With LDA, we obtain for AuSiSr (No. 51) a calculated VBM–CBM gap of 0.00 eV.